Calculations on monoclinic chromium(II) bromide [C2/m] (double counting: following, kelvin: 600) with PBEsol+DMFT at 600 K, paramagnetic yield a calculated paramagnetic-phase band gap from dynamical mean-field theory of 1.4 eV, a maximum persistent local magnetic moment along one axis in the paramagnetic state (DMFT) of 4.0 Bohr magnetons and a maximum DMFT instantaneous local moment √⟨m_z²⟩ of 4.05 Bohr magnetons.

Calculations on AgInS2 [R-3m] with r2SCAN yield an electronic dielectric constant of 9.46, a lowest optical phonon frequency of 61 cm^-1, a maximum phonon frequency ω_max at Γ (with NAC) of 279 cm^-1 and a ν(Ag) for oscillation in unison with its own images of 67 cm^-1.